Relaxed structures from a DFT study of GaAlAs2 (P-4m2) with Mg on 6.25% of the Al sites (6.8×10²⁰ cm⁻³); ordered alloy, periodic array of neutral dopants, at the undoped r2SCAN lattice

They can include metastable forms, forms that only their symmetry keeps from distorting, and reference structures, such as a clean host or a free molecule. Many lattices were held, and may come from another functional.

A doped cell (15 Al, 32 As, 16 Ga and 1 Mg atoms), relaxed in r2SCAN on the undoped crystal's lattice:
64
Lattice="8.0284 8.0284 0 -8.0284 8.0284 0 0 8.0284 11.3381" pbc="T T T"
Ga -4.018 4.02 0.003
Ga 0.006 8.026 0.001
Ga 4.011 8.024 0.002
Ga 0.006 12.046 0.001
As -0.074 2.007 1.372
As -4.016 6.027 1.422
As 0.005 6.017 1.42
As 4.011 6.016 1.422
As -3.943 10.036 1.376
As 0.018 10.037 1.418
As 3.991 10.036 1.417
As 0.004 14.054 1.422
Al -2.005 6.02 2.833
Mg -6.024 10.04 2.835
Al -1.996 10.034 2.815
Al 2.006 10.037 2.836
Al 6.008 10.034 2.811
Al -2.006 14.05 2.834
Al 2.007 6.034 2.855
Al 2.008 14.041 2.855
As -2.011 8.028 4.246
As -2.012 12.04 4.245
As 6.031 12.038 4.244
As -1.999 16.059 4.246
As 2.01 8.048 4.252
As 2.008 12.027 4.25
As -6.019 12.118 4.297
As 2.009 15.988 4.294
Ga 0.014 4.041 5.676
Ga -0.002 8.035 5.665
Ga 4.022 8.034 5.667
Ga -0.004 12.039 5.665
Ga 4.022 12.037 5.664
Ga -4.023 12.068 5.676
Ga 0.015 16.032 5.674
Ga 4.004 16.034 5.676
As -0.005 6.042 7.104
As -4.016 10.035 7.081
As 0.001 10.037 7.096
As 4.02 10.035 7.097
As -0.003 14.032 7.104
As 4.023 14.031 7.102
As -4.006 14.07 7.105
As 0.004 18.065 7.076
Al -2.016 10.036 8.5
Al 2.009 10.034 8.512
Al -2.005 14.05 8.504
Al 2.01 14.037 8.506
Al 6.023 14.05 8.505
Al -6.021 14.06 8.507
Al -1.993 18.064 8.5
Al 2.006 18.063 8.496
As -2.025 12.048 9.904
As 2.009 12.039 9.928
As -6.019 16.058 9.928
As -1.987 16.051 9.903
As 2.009 16.052 9.91
As 6.006 16.052 9.904
As -1.988 20.076 9.904
As 2.009 20.072 9.91
Ga -0.024 12.031 11.331
Ga -3.987 16.072 11.333
Ga 8.007 16.068 11.332
Ga -3.989 20.06 11.333
